First-principles data

crystal  symmetry  case  functional  remark  result
Ge  Fd-3m  P on Ge's site at the extrinsic stacking fault on (111), charge 0, with its carrier, as in a heavily doped crystal  r²SCAN (VASP)  not checked against measurements  segregation energy at the site closest to the fault plane (negative = bound) -0.009 eV; segregation energy at the lowest-energy site near the fault (negative = bound) -0.031 eV
a-Ta<sub>2</sub>O<sub>5</sub> slab with 4.7 surface OH per nm²  -  reaction O-H* + Hf(MeCp)2Me(OMe) → O-Hf(MeCp)2(OMe)* + CH4 (Hf(MeCp)2Me(OMe) = methoxo(methyl)bis(methylcyclopentadienyl)hafnium), 1.27 nm² of surface per supercell  HSE06-D3(BJ)//r²SCAN+rVV10  not checked against measurements; one patch of a glass that a learned potential made; the slab has a lower form  reaction energy from the separated reactants to the adsorbed products -3.36 eV; ΔE, separated reactants → separated products -3.11 eV; ΔE<sub>des</sub> (gaseous product) 0.24 eV
dried amorphous SiO<sub>2</sub> with 1.4 × 10¹⁴ free OH/cm² and strained, exposed surface Si  -  reaction O-H* + SnCl4 → O-SnCl3* + HCl, 1.45 nm² of surface per supercell  rev-vdW-DF2//r²SCAN+rVV10  r2SCAN+rVV10 missed its lab check on barriers; one patch of a glass that a learned potential made; the slab has a lower form  activation energy from the adsorbed state 0.93 eV; E<sub>TS</sub> relative to the separated reactants 0.24 eV
SiO<sub>2</sub>/Si<sub>0.75</sub>Ge<sub>0.25</sub>(110) stack with the Si<sub>0.75</sub>Ge<sub>0.25</sub> coherently strained to silicon  -  Si atom (bonded to 1 O at 1.88 Å and 3 Si at 2.33 to 2.37 Å; 2.5 Å from the defect's centre; 0.7 Å into the Si0.75Ge0.25 from the interface) at interstitial H (charge +1; 1.3 Å into the amorphous SiO2 from the interface) in a stack  r²SCAN ΔSCF on HSE06 geometries  atoms' shifts narrowly missed their lab check; one small model of the interface; the frozen core made Si's shifts 12% too large in test molecules  Si 2p chemical shift relative to the same atom in the absence of the defect 0.66 eV
a-InGaZnO<sub>4</sub> cooled at a rate of 3 × 10¹² K/s  -  O atom (bonded to 2 In and 1 Ga at 1.84 to 2.11 Å), non-defective cell, melt-quench realization 3  r²SCAN with semicore states  such values missed their lab check; a learned potential made the glass  ¹⁷O quadrupole coupling constant (C_Q) 5.98 MHz
cleavage of the Sn–O bond by HCl in water for the Sn(OH)<sub>3</sub>-OSn(OH)<sub>3</sub> cluster model of SnO<sub>2</sub>  -  explicit solvation by 3 extra waters, 1 molar etchant in preassociated form, bond from metal to entering group formed first  LC-ωPBE-D3(BJ)/SMD//B3LYP-D4  this method missed its lab check; the metal has fewer neighbors than in many solids, so may react far more easily than its film; the metal may hold too few waters; ωB97M-V's barriers on metals are below measured ones; forms with a further bridge, which can be much lower, were left out  ΔG‡(25 °C, largest rise from reactants or any earlier minimum) 48.4 kJ mol⁻¹; log10(k<sub>Eyring</sub>/s⁻¹) per bond at 25 °C with 1 mol/L pre-associated etchant 4.3
gas-phase dissociative ionization e⁻ + Si(OMe)3(StBu) → Si(OMe)3⁺ + StBu + 2 e⁻  -  -  r²SCAN-D4//ωB97X-D3(BJ)  not checked against measurements  thermochemical threshold E<sub>th</sub>(0 K) 10.06 eV
amorphous In-Zn oxide (In:Zn = 1:5)  -  In atom (with a share of the trapped electrons; neighbours O at 2.09, 2.22, 2.23 and 2.31 Å; nearest metal In at 2.80 Å; 2.11 Å from the defect) at an O vacancy holding one H (charge -1; as H on metal; the missing O was bonded to 3 In; nearest metals In at 2.1 Å, In at 2.1 Å, In at 2.3 Å, In at 3.5 Å and Zn at 3.5 Å)  LAK ΔSCF on r²SCAN geometries  not checked against measurements; a learned potential made the glass; it may ionize in a larger cell; metals trap two of the electrons, and in HSE06 such forms are almost never as stable as charge +1; without the cell's charged background, about 0.2 eV higher per unit of positive charge  In 3d core-level binding energy shift relative to the In average in the defect-free film -0.58 eV
pair of neutral N and Ru atoms in vacuum  -  lowest state found, impact parameter b = 0, vs. E<sub>cm</sub>  scalar-relativistic r²SCAN  not checked against measurements  minimum interatomic separation R<sub>min</sub> in a collision at 1000 eV 0.4235 angstrom; minimum interatomic separation R<sub>min</sub> in a collision at 3000 eV 0.2754 angstrom
a free-standing (100) film of 3 cation layers cut from tetragonal (P42/nmc) HfO2  -  indexed on a 3.6 × 3.6 × 5.2 Å cell, bare  PBEsol on r²SCAN+rVV10 geometries  not checked against measurements  parent-crystal ΔE vs. bulk monoclinic (P21/c) 134.8 meV per cation
reaction C<sub>2</sub>H<sub>5</sub>* → CH<sub>3</sub>* + CH<sub>2</sub>* on Si-terminated IrSi(011) (axes b < a < c)  -  -  rev-vdW-DF2  not checked against measurements  ΔE<sub>r</sub> (each adsorbed species calculated separately) 0.10 eV
gas-phase dissociation LaCl2(OiPr)⁺ → LaCl2⁺ + OiPr  -  -  ωB97M-V//ωB97X-D3(BJ)  not checked against measurements  ΔE<sub>diss</sub>(0 K) 1.87 eV
single Cs atom on suspended single-layer 1H-WS<sub>2</sub> with one V_S in the top face  -  adatom site after deposition from below  r²SCAN+rVV10  this method missed its lab check  height above the mid-plane of the sheet -4.40 angstrom
gas-phase reaction Ni(PF3)3 → Ni(PF3)2 + PF3  -  -  PBE0-D3(BJ)  -  interatomic distance from nickel to the phosphorus atom of the leaving ligand in the reactant 2.073 angstrom; summed Wiberg-Mayer bond order to the departing ligand 0.59; relaxed force constant of the bond that breaks 193 N/m; q<sub>Bader</sub>(LG), reactant (LG = leaving group) -0.01 e; vertical electronic dissociation energy (unrelaxed fragments) 173 kJ mol⁻¹
CHCCH adsorbed on Ni/Si-terminated NiSi(111) precovered with 10.4 Si per nm²  -  1.16 nm² cell  rev-vdW-DF2  the surface itself rearranges  shortest C–Si bond length between adsorbate and surface 1.91 angstrom; longest C-H bond length in the adsorbate 1.11 angstrom; max. C-C bond length (adsorbate) 1.50 angstrom
wurtzite GaN  P6<sub>3</sub>mc, #186  Ga-on-N antisite defect, net spin moment: 1 μB for charge +3, 2 μB for charge +2, metastable defect configuration for charge +2  DFT-r2SCAN  one charge is never the lowest (negative U); a lower electronic state was found; one vibration describes it poorly; such values missed their lab check  Huang-Rhys parameter for charge state +3, from the relaxed geometry of charge state +2 24; effective harmonic phonon energy of the q = +3 potential energy curve in the +3/+2 configuration coordinate diagram 20 meV; Huang-Rhys parameter for charge state +2, from the relaxed geometry of charge state +3 67; effective harmonic phonon energy of the q = +2 potential energy curve in the +3/+2 configuration coordinate diagram 20 meV; luminescence band width at 0 K for capture of an electron by the defect with charge +3 0.34 eV
Al adatom on Al/Y-terminated D019 Al3Y(0001)  -  surface reconstruction not considered  DFT-PBEsol  the same calculation in r2SCAN missed its lab check on pure metals' adatoms; this ideal face wouldn't be stable in equilibrium  migration barrier 0.68 eV
Ni2Al3  P-3m1  interstitial H  DFT-PBEsol  not checked against measurements  ΔE<sub>f</sub> relative to the most stable H site (Ni-rich limit set by E<sub>f</sub> = 0 for a native defect) 0.00 eV; ΔE<sub>f</sub> relative to the most stable H site (Al-rich limit set by E<sub>f</sub> = 0 for a native defect) 0.00 eV; formation energy relative to the most stable H site, at the midpoint of the chemical potential range 0.00 eV
gas-phase dissociative electron attachment e⁻ + SiCl(NMe2) → Si(NMe2) + Cl⁻  -  -  r²SCAN-D4//ωB97X-D3(BJ)  not checked against measurements  thermochemical threshold E<sub>th</sub>(0 K) 0.89 eV
shorted MIM capacitor with a wurtzite Al<sub>0.67</sub>Sc<sub>0.33</sub>N(0001) dielectric and Pt(111) electrodes  -  8 cation planes thick, ordered alloy with zigzag chains of the rarer cation, fcc Pt strained to fit the film, abrupt single-domain model, with Mg in place of all the outermost cations at its top interface, polarized toward the top interface, polarity named as it started, planes counted from the interface that the polarization points away from  r²SCAN+rVV10  not checked against measurements; the film didn't stay uniform, so its phase and any polarization are only the starting ones  average Bader charge of the cations in cation plane 7 2.23 e; average Bader charge of the cations in cation plane 8 1.66 e
dissociative attachment process e + SiF<sub>3</sub>(OAc) → F + SiF<sub>2</sub>(OAc)⁻ in the gas phase  -  -  PBE0-D3(BJ)//ωB97X-D3(BJ)  not checked against measurements  thermochemical threshold E<sub>th</sub>(0 K) 4.34 eV
O-covered Ir(111) (0.25 ML, fcc sites, 2×2)  -  surface Ir atom (bonded to 9 Ir, and to As of the adsorbate; 1.2 Å below the adsorbate-free surface's top heavy atom) beside intact adsorbed AsH3, coverage 0.98 × 10¹⁴ cm⁻²  RPBE ΔSCF on r²SCAN+rVV10 geometries  its lab check passed, but had no case like this  E<sub>B</sub>(Ir 4f7/2) (E<sub>F</sub> = 0, calibrated to one experimental line) 60.51 eV; Ir 4f7/2 core-level shift with respect to the substrate line -0.30 eV
gaseous Mo(acac)3  -  acac: acetylacetonate  r²SCAN-D4//PBE0-D3(BJ)  -  energy of the broken-symmetry doublet relative to the quartet 50.7 kJ/mol
the third transition state in the aqueous cleavage of the Ge-O bond of Ge(OH)3-OSiH3 (a cluster model of SiGe's oxide) by two HF  -  3 further explicit waters, etchant at 1 mol/L, its parts already together, associative path; at this point: Ge-F forms and H transfer  B3LYP-D4/C-PCM  -  length of the Ge–O bond to the leaving group 1.811 angstrom; imag. freq. (abs. value) 142 1/cm; forming Ge–F bond distance 2.312 angstrom; bond angle between the attacking and departing groups 81 °
Ru (0001), bare  -  reaction Hf(OtBu)4 → Hf(OtBu)3* + OtBu* (Hf(OtBu)4 = tetrakis(tert-butoxo)hafnium), 1.57 nm² of surface per supercell  RPBE//r²SCAN+rVV10  r2SCAN+rVV10 missed its lab check on barriers; a lower path may exist; crowded by its periodic images; the saddle may be that of another motion  activation energy from the adsorbed state 0.38 eV; E<sub>TS</sub> relative to the separated reactants 2.40 eV
CoSi<sub>2</sub> (cobalt silicide)  Fm-3m, #225  vacancy-mediated Cu diffusion, on the Co sublattice, in a pair with one Co vacancy  DFT-r2SCAN  not checked against measurements; an upper bound; activation energies built on it missed their lab check  E<sub>m</sub> (3D) 2.70 eV; highest transition-state energy among the impurity hops, referenced to the ground-state impurity–vacancy complex 1.42 eV
zinc-blende GaAs  F-43m  interstitial Ir, net spin 1 μB at charge 0 and 0 μB at charge -1  DFT-r2SCAN  such barriers missed their lab check, and real ones can be far lower  electron capture barrier E<sub>b</sub> (classical, CCD, initial charge state q = 0) 0.03 eV; Marcus barrier for conduction-band electron capture by the 0 charge state 0.01 eV
Ta2N  P-31m  Ti migration by the vacancy mechanism, on Ta's site, paired with a vacancy of Ta  DFT-r2SCAN  -  q<sub>Bader</sub>(Ti) at the transition state 0.99 e; magnetic moment of Ti at the transition state 0.0 Bohr magnetons; relaxation volume at the saddle point -4.8 Å3; shortest Ti–N separation in the transition-state geometry 2.58 angstrom; shortest Ti–Ta separation in the transition-state geometry 2.68 angstrom
electron-induced dipolar dissociation (DD) of an isolated MoCl molecule into Mo⁺ and Cl⁻  -  -  ωB97M-V//ωB97X-D3(BJ)  not checked against measurements  thermochemical threshold E<sub>th</sub>(0 K) 7.18 eV
polar Pca2₁ ZrO<sub>2</sub> with cation-site fractions of 6.25% Y and 6.25% Ta  -  σ = 0, single SQS configuration, Zr<sub>28</sub>Y<sub>2</sub>Ta<sub>2</sub>O<sub>64</sub>  r²SCAN+rVV10  -  Born effective charge Z* of Y (average) 4.03 e; Born effective charge Z* of Zr (average) 5.38 e; Born effective charge Z* of Ta (average) 6.28 e; Born effective charge Z* of O (average) -2.68 e
LaGeI  P-3m1  r2SCAN structure  LAK + Boltzmann transport with a constant mean free path  the same calculation in r2SCAN missed its lab check; without dispersion, so weakly bound layers or chains may lie too far apart; so anisotropic that a polycrystal's value can lie far from the mean; numerically unsure, as it hardly conducts in one direction  n<sub>H</sub>(295 K) from the magnitude of the mean Hall coefficient 0.259 ×10²² cm⁻³
gaseous benzene (C6H6)  -  C atom (bonded to H and 2 C; one of 6 alike), gas phase, single molecule  r²SCAN ΔSCF on r²SCAN+rVV10 geometries  -  C 1s ionization potential (IP, relative to vacuum, aligned to one experimental line) 290.32 eV; C 1s core-level shift with respect to C bound to 4 H atoms in gaseous CH<sub>4</sub> -0.52 eV; initial-state term of ΔE<sub>B</sub>(C 1s) relative to C attached to 4 H in CH<sub>4</sub> gas 0.74 eV; final-state term of ΔBE(C 1s) vs. gas-phase CH<sub>4</sub> (reference C bonded to 4 H) -1.26 eV